We ran r²SCAN shifted to the HSE06 gap on K2SnSi6O15 in P-1 and found that its onset of direct absorption at 1 per μm is 6.96 eV, its theoretical onset above band gap is 0.65 eV, its onset of direct absorption at 10 per μm is 7.75 eV, its direct absorption at 589 nm is 0.00 per μm and its efficiency of an ideal solar cell 0.5 μm thick by direct absorption is 0.0 %.
We ran r²SCAN+rVV10 shifted to the HSE06 gap on K5InBr6 in C2/m and found that its onset of direct absorption at 1 per μm is 4.32 eV, its theoretical onset above band gap is 0.02 eV, its onset of direct absorption at 10 per μm is 4.55 eV, its direct absorption at 589 nm is 0.00 per μm and its efficiency of an ideal solar cell 0.5 μm thick by direct absorption is 0.0 %.
When KSrPuCl6 in P-31c is calculated with r²SCAN+rVV10 shifted to the HSE06 gap, the onset of direct absorption at 1 per μm is 6.01 eV, the theoretical onset above band gap is 2.31 eV, the onset of direct absorption at 10 per μm is 6.27 eV, the direct absorption at 589 nm is 0.00 per μm and the efficiency of an ideal solar cell 0.5 μm thick by direct absorption is 0.0 %.
When Ga4SnS7 in Pc is calculated with r²SCAN shifted to the HSE06 gap, the onset of direct absorption at 1 per μm is 3.59 eV, the theoretical onset above band gap is 0.35 eV, the onset of direct absorption at 10 per μm is 3.89 eV, the direct absorption at 589 nm is 0.00 per μm and the efficiency of an ideal solar cell 0.5 μm thick by direct absorption is 0.9 %.
We ran r²SCAN+U+rVV10 shifted to the HSE06 gap on Tl2PbFeBr6 (thallium lead iron bromide) in P-1, triclinic and found that its onset of direct absorption at 1 per μm is 3.54 eV, its theoretical onset above band gap is 0.10 eV, its onset of direct absorption at 10 per μm is 3.78 eV, its direct absorption at 589 nm is 0.00 per μm and its efficiency of an ideal solar cell 0.5 μm thick by direct absorption is 1.1 %.
When C11H11F2NO3 in P21, monoclinic is calculated with r²SCAN+rVV10 shifted to the HSE06 gap, the onset of direct absorption at 1 per μm is 4.93 eV, the theoretical onset above band gap is 0.00 eV, the onset of direct absorption at 10 per μm is 4.97 eV, the direct absorption at 589 nm is 0.00 per μm and the efficiency of an ideal solar cell 0.5 μm thick by direct absorption is 0.0 %.
When thiocarbamide in Pmc21, orthorhombic is calculated with r²SCAN+rVV10 shifted to the HSE06 gap, the onset of direct absorption at 1 per μm is 4.60 eV, the theoretical onset above band gap is 0.13 eV, the onset of direct absorption at 10 per μm is 4.91 eV, the direct absorption at 589 nm is 0.00 per μm and the efficiency of an ideal solar cell 0.5 μm thick by direct absorption is 0.0 %.
When C10H15Br2Cl3O in P21 is calculated with r²SCAN+rVV10 shifted to the HSE06 gap, the onset of direct absorption at 1 per μm is 5.32 eV, the theoretical onset above band gap is 0.06 eV, the onset of direct absorption at 10 per μm is 5.43 eV, the direct absorption at 589 nm is 0.00 per μm and the efficiency of an ideal solar cell 0.5 μm thick by direct absorption is 0.0 %.
When LiBaYS3 in Cmcm is calculated with r²SCAN shifted to the HSE06 gap, the onset of direct absorption at 1 per μm is 3.31 eV, the theoretical onset above band gap is 0.54 eV, the onset of direct absorption at 10 per μm is 4.31 eV, the direct absorption at 589 nm is 0.00 per μm and the efficiency of an ideal solar cell 0.5 μm thick by direct absorption is 2.1 %.
When SbO2H5Cl6 in C2/c is calculated with r²SCAN+rVV10 shifted to the HSE06 gap, the onset of direct absorption at 1 per μm is 3.49 eV, the theoretical onset above band gap is 0.31 eV, the onset of direct absorption at 10 per μm is 3.74 eV, the direct absorption at 589 nm is 0.00 per μm and the efficiency of an ideal solar cell 0.5 μm thick by direct absorption is 1.3 %.
We ran r²SCAN shifted to the HSE06 gap on Li8Ta2O9 in P-1 and found that its onset of direct absorption at 1 per μm is 5.81 eV, its theoretical onset above band gap is 0.22 eV, its onset of direct absorption at 10 per μm is 6.25 eV, its direct absorption at 589 nm is 0.00 per μm and its efficiency of an ideal solar cell 0.5 μm thick by direct absorption is 0.0 %.
We ran r²SCAN+rVV10 shifted to the HSE06 gap on Mg(SH)I in P63mc and found that its onset of direct absorption at 1 per μm is 4.72 eV, its theoretical onset above band gap is 0.42 eV, its onset of direct absorption at 10 per μm is 5.10 eV, its direct absorption at 589 nm is 0.00 per μm and its efficiency of an ideal solar cell 0.5 μm thick by direct absorption is 0.0 %.
We ran r²SCAN+rVV10 shifted to the HSE06 gap on Ba3Sb2S7 in C2/c, monoclinic and found that its onset of direct absorption at 1 per μm is 2.84 eV, its theoretical onset above band gap is 0.07 eV, its onset of direct absorption at 10 per μm is 3.53 eV, its direct absorption at 589 nm is 0.00 per μm and its efficiency of an ideal solar cell 0.5 μm thick by direct absorption is 6.3 %.
When Ba2CuF6 (barium copper fluoride) in I4/mmm, tetragonal is calculated with r²SCAN shifted to the HSE06 gap, the onset of direct absorption at 1 per μm is 4.36 eV, the theoretical onset above band gap is 0.56 eV, the onset of direct absorption at 10 per μm is 4.41 eV, the direct absorption at 589 nm is 0.00 per μm and the efficiency of an ideal solar cell 0.5 μm thick by direct absorption is 0.0 %.
We ran r²SCAN+rVV10 shifted to the HSE06 gap on Ag2RbBrCl2 in P21/m, monoclinic and found that its onset of direct absorption at 1 per μm is 3.24 eV, its theoretical onset above band gap is 0.05 eV, its onset of direct absorption at 10 per μm is 4.14 eV, its direct absorption at 589 nm is 0.00 per μm and its efficiency of an ideal solar cell 0.5 μm thick by direct absorption is 2.5 %.
We ran r²SCAN+U shifted to the HSE06 gap on Ac2CoSnO6 (actinium cobalt tin oxide) in C2/m, monoclinic and found that its onset of direct absorption at 1 per μm is 4.39 eV, its theoretical onset above band gap is 0.49 eV, its onset of direct absorption at 10 per μm is 5.44 eV, its direct absorption at 589 nm is 0.00 per μm and its efficiency of an ideal solar cell 0.5 μm thick by direct absorption is 0.0 %.
We ran r²SCAN+rVV10 shifted to the HSE06 gap on Cs2ThCl8 in C2/m and found that its onset of direct absorption at 1 per μm is 4.51 eV, its theoretical onset above band gap is 0.11 eV, its onset of direct absorption at 10 per μm is 4.67 eV, its direct absorption at 589 nm is 0.00 per μm and its efficiency of an ideal solar cell 0.5 μm thick by direct absorption is 0.0 %.
When NaTiO5As in P21/c, monoclinic is calculated with r²SCAN shifted to the HSE06 gap, the onset of direct absorption at 1 per μm is 4.92 eV, the theoretical onset above band gap is 0.10 eV, the onset of direct absorption at 10 per μm is 5.26 eV, the direct absorption at 589 nm is 0.00 per μm and the efficiency of an ideal solar cell 0.5 μm thick by direct absorption is 0.0 %.
We ran r²SCAN+rVV10 shifted to the HSE06 gap on C10H6O2N2F6 in P-1, triclinic and found that its onset of direct absorption at 1 per μm is 4.18 eV, its theoretical onset above band gap is 0.16 eV, its onset of direct absorption at 10 per μm is 4.21 eV, its direct absorption at 589 nm is 0.00 per μm and its efficiency of an ideal solar cell 0.5 μm thick by direct absorption is 0.0 %.
We ran r²SCAN shifted to the HSE06 gap on Li3Mg2AuO6 (lithium magnesium gold oxide) in C2/m, monoclinic and found that its onset of direct absorption at 1 per μm is 3.92 eV, its theoretical onset above band gap is 0.35 eV, its onset of direct absorption at 10 per μm is 4.07 eV, its direct absorption at 589 nm is 0.00 per μm and its efficiency of an ideal solar cell 0.5 μm thick by direct absorption is 0.1 %.
We ran r²SCAN+U shifted to the HSE06 gap on BaMnWO6 in P312 and found that its onset of direct absorption at 1 per μm is 3.75 eV, its theoretical onset above band gap is 0.10 eV, its onset of direct absorption at 10 per μm is 4.09 eV, its direct absorption at 589 nm is 0.00 per μm and its efficiency of an ideal solar cell 0.5 μm thick by direct absorption is 0.4 %.
When (C2H6OS)(CHBr3) in Cc is calculated with r²SCAN+rVV10 shifted to the HSE06 gap, the onset of direct absorption at 1 per μm is 4.57 eV, the theoretical onset above band gap is 0.09 eV, the onset of direct absorption at 10 per μm is 4.63 eV, the direct absorption at 589 nm is 0.00 per μm and the efficiency of an ideal solar cell 0.5 μm thick by direct absorption is 0.0 %.
When LiPbVO5 (lithium lead vanadium oxide) in C2/c, monoclinic is calculated with r²SCAN shifted to the HSE06 gap, the onset of direct absorption at 1 per μm is 3.37 eV, the theoretical onset above band gap is 0.48 eV, the onset of direct absorption at 10 per μm is 3.99 eV, the direct absorption at 589 nm is 0.00 per μm and the efficiency of an ideal solar cell 0.5 μm thick by direct absorption is 1.8 %.
We ran r²SCAN+U shifted to the HSE06 gap on PbFe2O7B2 in R32, rhombohedral and found that its onset of direct absorption at 1 per μm is 4.11 eV, its theoretical onset above band gap is 0.03 eV, its onset of direct absorption at 10 per μm is 4.66 eV, its direct absorption at 589 nm is 0.00 per μm and its efficiency of an ideal solar cell 0.5 μm thick by direct absorption is 0.0 %.